With mBJ, we obtain for SnGe4SiN8 in Pm, No. 6 (under +5.4% shear between [100] and [010]) an electron effective mass of 0.31 m0.
With HSE06+D3(BJ), we obtain for OsO2F4 in P61 (+1.5% biaxial strain in the (0001) plane) an electron effective mass of 4.67 m0.
Calculations on Ga3Al5PAs7 in Pm, No. 6 with r²SCAN yield an electron effective mass of 0.16 m0.
Calculations on davemaoite (CaSiO3) in Pm-3m, No. 221 with rMGGAC yield an electron effective mass of 0.38 m0.
With r²SCAN, we obtain for brownmillerite-type Sr2In2O5 an electron effective mass of 0.32 m0.
Calculations on SnGeSi4N8 in Pm, No. 6 (uniaxial [100] strain of +1%, laterally clamped) with GFN1-xTB (tight binding) yield an electron effective mass of 1.46 m0.
With BLYP+D3, we obtain for Mg2SnZnO4 in P2/m, No. 10 (under 16 GPa pressure) an electron effective mass of 0.45 m0.
Calculations on C14H12N2S4 in P-1, No. 2 with r²SCAN+D3(BJ) (remark: doubtful) yield an electron effective mass of 2.04 m0.
Calculations on SnH3Br in Cmc2_1, No. 36 with LDA yield an electron effective mass of 0.34 m0.
Calculations on brookite TiO2 with r²SCAN yield an electron effective mass of 1.37 m0. As measured, TiO2 (anatase, I41/amd) has an electron mass of 1 m_e (smallest effective mass, slightly oxygen-deficient).
With HSE06+D3(BJ), we obtain for SbCl5 in P2_1/c, No. 14 (under 2 GPa pressure) (remark: doubtful: the result may have an error that comes from the set-up or the analysis) an electron effective mass of 1.59 m0.
Calculations on C10H8N2S2 in P2_1/c, No. 14 (under 4.5 GPa pressure) with rVV10 (remark: doubtful) yield an electron effective mass of 1.06 m0.
Calculations on C4H6N4O3Se2 in P-1, No. 2 ((100) plane strained biaxially by -0.8%) with r²SCAN+D3(BJ) yield an electron effective mass of 2.97 m0.
With PBEsol, we obtain for TiMnO4 in P2_1/c, No. 14 ((001) plane strained biaxially by +1%) an electron effective mass of 0.60 m0.
Calculations on B2 SrTe with r²SCAN yield an electron effective mass of 0.37 m0.
With LDA, we obtain for NaHgF3 in R3c, No. 161 (remark: doubtful: it relaxed to a cell whose proportions differ from the given one's by over 8%) an electron effective mass of 0.44 m0.